Computed values

Q: What does PET-OMat-S+D3(BJ) (machine-learned potential) give for a Fe_Mo center (site 2 of 3) in ordered W0.25Mo0.75Se2 [Pmm2] (site fraction 1/6)?
A: The substitutional energy is 1.93 eV.